1. CuLiSiS3 (space group P21), (001) face: band alignment (HSE06, as a correction to r2SCAN+rVV10) margin for making hydrogen at pH 7 by HSE06 1.32 eV, margin for making oxygen at pH 7 by HSE06 0.55 eV, limiting margin for splitting neutral water by HSE06 at the most stable face 0.55 eV
2. Lu4CoIr3 (space group Im-3m): r²SCAN largest atomic moment 1.47 μB, magnetisation 0.00 T, size of the spin polarisation at Fermi level 0.00 %, lead of parallel spins over the best other order -72 meV per magnetic atom
3. Ti4ZnCuN3 (space group P3m1), (0001) face: RPBE adsorption energy of O by RPBE 0.03 eV, adsorption energy of CO by RPBE -0.72 eV, adsorption energy of O less that of CO by RPBE 0.75 eV
4. Th5LaCs2O11N (space group Pm), (011) face: HSE06, as a correction to r2SCAN (remark: a learned potential puts a cut that couldn't be used 0.59 J/m² lower) ionisation energy by HSE06 at the most stable face 4.01 eV, electron affinity by HSE06 0.87 eV
5. WPN (space group P3m1), (01-13) surface: r²SCAN (remark: may be polar) surface energy 2.30 J/m2
6. AgAuInGaO4 (space group P21/m): the study of doping limits (r2SCAN, against HSE06's band edges) p-type doping limit above the valence-band top -0.96 eV, n-type doping limit below the conduction-band bottom 0.32 eV
7. Rh4VMg3 (space group Im-3m): r²SCAN density 7.84 g/cm³, cohesive energy 4.46 eV/atom, states at Fermi level 0.298 per eV per atom
8. Mo3MnCa3LiO16 (space group P-4): r2SCAN+rVV10 density 4.03 g/cm³, cohesive energy 5.58 eV/atom
9. Ni2CoW (space group I4/mmm): r²SCAN net magnetic moment 0.00 μB/atom
10. Ni2FeO5B (space group Pbam): r2SCAN+U density 5.16 g/cm³, energy above competing phases -20 meV/atom; vs measured: density 5.19 g/cm³ (bonaccordite, calculated from X-ray cell)
11. RhAlGe (space group F-43m): r²SCAN bulk modulus 147 GPa
12. V8CoAl (space group P4/mmm): r²SCAN density 6.10 g/cm³, energy above competing phases 65 meV/atom, cohesive energy 4.68 eV/atom, states at Fermi level 0.77 per eV per atom
13. ThMg16Si7O32 (space group P-43m): r2SCAN0 volume 9.7 Å³/atom
14. Hf7Se12S2 (space group P-3): r2SCAN+rVV10 volume 24.5 Å³/atom
15. B35 SnCo, (10-10) face: r²SCAN surface energy 1.17 J/m2
16. alpha-V2Cu3O8: r2SCAN+U+rVV10 density 4.59 g/cm³, energy above competing phases 11 meV/atom; vs measured: density 4.5 g/cm³ (mcbirneyite, calculated from X-ray cell)